Simulation summary

wurtzite CdS (space group P63mc), C on S's site; DD-RSH-CAM; ZPL energy for hole capture by the -1 charge state: 1.68 eV; relaxation energy E<sub>rel</sub> (hole capture, initial charge -1): 0.59 eV; mean phonon energy ħω for hole capture at q = -1: 24 meV; lower bound to the Huang-Rhys S factor for hole capture at a centre in charge state -1: 24.4; classical barrier for nonradiative hole capture in charge state -1: 0.51 eV; PL band maximum ħω_max for radiative capture of a VBM hole in charge state -1: 1.10 eV
orthorhombic ZrO<sub>2</sub> (Pca21, No. 29) with 12.5% of its cations replaced by Y, one (001) cation plane being filled before the adjacent one is started, and 3.12% of its O sites left vacant to balance the charge, σ = 0, Zr<sub>28</sub>Y<sub>4</sub>O<sub>62</sub> supercell; hybrid DFT (HSE06) (remark: not checked against measurements; the polar phase is strongly distorted); a-axis length: 5.234 Å; unit-cell parameter b: 5.108 Å; c-axis lattice constant: 5.138 Å
gas-phase dissociative electron attachment e⁻ + ZrCpF → ZrF⁻ + Cp; CCSD(T)//ωB97X-D3(BJ) (remark: not checked against measurements); thermochemical threshold at 0 K: 3.82 eV
a-InZnO (In:Zn = 5:1), Zn atom (bonded to 4 O; to 5 O without the defect; 2.46 Å from the defect) at interstitial H (charge -1; as a hydroxyl; nearest metals Zn at 2.4 Å, Zn at 2.5 Å, In at 2.7 Å, In at 2.7 Å and In at 3.5 Å); DFT (r2SCAN) (remark: such values missed their lab check; a learned potential made the glass; it may ionize in a larger cell; metals trap two of the electrons, and in HSE06 such forms are almost never as stable as charge +1; includes a lasting rearrangement of the glass); ⁶⁷Zn NMR quadrupolar coupling parameter C_Q: 36.1 MHz; EFG asymmetry parameter η: 0.18